Compound & Symmetry & Functional & Remark & Bulk over shear modulus & Longitudinal sound speed [km/s] & Transverse sound speed [km/s] & Mean sound speed [km/s] & Debye temperature [K] & Minimum lattice thermal conductivity [W/(m K)] \\
\hline
BaZn6Ge2 & P4/mmm & DFT-r2SCAN & metallic, and in good metals electrons carry most of the heat & 1.78 & 4.00 & 2.27 & 2.52 & 284 & 0.68 \\
MgZrRuIr & F$\bar{4}$3m, no. 216 & DFT-r2SCAN & metallic, and in good metals electrons carry most of the heat & 2.20 & 5.21 & 2.77 & 3.10 & 365 & 0.94 \\
ZrPd$_{4}$Pt$_{3}$ & Immm, no. 71 & DFT-r2SCAN & metallic, and in good metals electrons carry most of the heat & 2.67 & 4.59 & 2.29 & 2.57 & 306 & 0.82 \\
FePO$_{4}$·H$_{2}$O & C2/c, no. 15 & r²SCAN+U & - & 1.63 & 6.49 & 3.77 & 4.18 & 583 & 1.7 \\
Sc$_{2}$V$_{3}$Si$_{4}$ & P4$_{1}$2$_{1}$2, no. 92 & DFT-r2SCAN & metallic, and in good metals electrons carry most of the heat & 1.31 & 8.17 & 5.03 & 5.55 & 672 & 1.7 \\
9R-BaRuO3 & R-3m & DFT-r2SCAN & - & 2.23 & 5.16 & 2.74 & 3.06 & 379 & 1.0 \\
Rb$_{3}$MgH$_{5}$ & I4/mcm, no. 140 & DFT-r2SCAN & - & 1.38 & 3.34 & 2.03 & 2.24 & 241 & 0.54 \\
Sr3Zn2P4 & C2/m & DFT-r2SCAN & - & 1.53 & 5.11 & 3.02 & 3.35 & 351 & 0.77 \\